{"formula": "SrRh2Ga2", "sg": "P4/nmm", "case": "(100) surface, 4.3 Å film", "xc": "HSE06", "remark": "doubtful: it includes the strain energy of another functional's geometry", "γ_surf [J/m²]": 1.04}
{"formula": "Ba1 Cu2 Ni1", "sg": "R-3m, rhombohedral", "case": "(11-20) facet, 4.2 Å thick film", "xc": "HISS", "remark": "doubtful: it includes the strain energy of another functional's geometry", "γ_surf [J/m²]": 0.85}
{"formula": "Co1 Fe2 Pt3", "sg": "P2/m, monoclinic", "case": "(1 1 0) facet, 9.2 Å thick film", "xc": "EAM (force field)", "γ_surf [J/m²]": 2.78}
{"formula": "Ba1 Ge1 Li2 O4", "sg": "I-42m, tetragonal", "case": "(1 0 0) facet, 8.1 Å thick film", "xc": "HISS+SOC", "remark": "doubtful: it includes the strain energy of another functional's geometry", "γ_surf [J/m²]": 0.88}
{"formula": "Ge7 Ta10", "sg": "P-31m, trigonal", "case": "(11-20) facet, 7.7 Å thick film", "xc": "r²SCAN+rVV10+SOC", "remark": "doubtful: it includes the strain energy of another functional's geometry", "γ_surf [J/m²]": 2.41}
{"formula": "Ag1 Au1 Mg2", "sg": "Fm-3m, cubic", "case": "(1 1 0) facet, 4.6 Å thick film", "xc": "r2SCAN", "γ_surf [J/m²]": 0.92}
{"formula": "C2 N3 Zr5", "sg": "I4/mmm, tetragonal", "case": "(1 1 0) facet, 9.2 Å thick film", "xc": "r²SCAN+rVV10", "γ_surf [J/m²]": 1.81}
{"formula": "As1 Ba1 F1 Mg1", "sg": "P4/nmm, tetragonal", "case": "(1 0 0) facet, 6.5 Å thick film", "xc": "r2SCAN", "γ_surf [J/m²]": 0.85}
{"formula": "Er1 Os2 Si2", "sg": "I4/mmm, tetragonal", "case": "(1 0 0) facet, 4.1 Å thick film", "xc": "SevenNet-0 (machine-learned potential)", "γ_surf [J/m²]": 1.63}
{"formula": "sodium tetraiodoaluminate", "sg": "I-4, tetragonal", "case": "(1 0 0) facet, 14.3 Å thick film", "xc": "HSE06", "γ_surf [J/m²]": 0.02}
{"formula": "Ba2 Cu2 O3", "sg": "C2/m, monoclinic", "case": "(1 0 0) facet, 19.4 Å thick film", "xc": "rVV10", "remark": "doubtful: it includes the strain energy of another functional's geometry", "γ_surf [J/m²]": 0.66}
{"formula": "Cu3 Ni1 Pt2", "sg": "C2/m, monoclinic", "case": "(1 0 0) facet, 7.8 Å thick film", "xc": "HSE12s", "remark": "doubtful: it includes the strain energy of another functional's geometry", "γ_surf [J/m²]": 1.74}
{"formula": "Co1 P1 Te1", "sg": "Pca21, orthorhombic", "case": "(1 0 0) facet, 8.7 Å thick film", "xc": "SevenNet-0 (machine-learned potential)", "γ_surf [J/m²]": 0.38}
{"formula": "Ag1 Co1 Cu1", "sg": "C2/m, monoclinic", "case": "(1 0 0) facet, 11.9 Å thick film", "xc": "HSEsol", "remark": "doubtful: it includes the strain energy of another functional's geometry", "γ_surf [J/m²]": 1.27}
{"formula": "Ba1 Cd2 Cs2 Se4", "sg": "C2/m, monoclinic", "case": "(0 1 0) facet, 8.9 Å thick film", "xc": "r2SCAN", "γ_surf [J/m²]": 0.45}
{"formula": "Cl6 Hg1 K2 Mn1", "sg": "P-1, triclinic", "case": "(1 1 0) facet, 3.6 Å thick film", "xc": "PET-OMat-S (machine-learned potential)", "remark": "not the ground state", "γ_surf [J/m²]": 0.10}